surface step CH3C(CH3)N* + O* → CH3C(CH2)N* + OH* on the (111) face of nickel by harmonic transition-state theory on r2SCAN+rVV10//rev-vdW-DF2 (remark: the same calculation in rev-vdW-DF2 missed its lab check on barriers) → common logarithm of the rate constant of the forward reaction in s⁻¹ per site, at 200 °C and unit coverages 3.7, common logarithm of the rate constant of the forward reaction in s⁻¹ per site, at 300 °C and unit coverages 5.3, common logarithm of the rate constant of the forward reaction in s⁻¹ per site, at 400 °C and unit coverages 6.4, log10 of the reverse rate constant in s⁻¹ at 300 °C, per site at unit coverages 7.1